First-principles data

[TASK] interstitial H in the Si3N4/Si(001) interface region, on the a-Si3N4 side, 0.4 Å from interface 1, bonds: 1 N at charge +1, 1 Si at charge -1 (remark: one site in one model; its depth differs with its charge; the same calculation in HSE06 missed its lab check): +1/-1 CTL with respect to the VBM of Si = 0.66 eV
[HISS] N on Si's site near the interface of SiO2 on Si(001), 1.5 Å into the Si from interface 2, at a site bonded to 2 O + 2 Si (remark: one site in one model; one charge is only metastable; a nearby site is lower; a lower state of another sort isn't counted; includes a wider rearrangement of the stack; its rebonding leaves an atom further out short of a bond; the same calculation in HSE06 missed its lab check): -1/-2 CTL with respect to the VBM of Si = 4.32 eV, -1/-3 CTL with respect to the VBM of Si = 3.07 eV